With HSE06, we obtain for the C-Mg pair (Cᵢ–Mg(Si)) in 4H-SiC (at the k site of the Si sublattice, magnetization 0 μB (charge state +2) and 1 μB (charge state +1), metastable geometry in charge state +1) (remark: the same atoms are lower as another defect) a (2+/1+) charge transition level above the VBM of 1.00 eV and a (2+/1+) charge transition level below the CBM of 2.14 eV.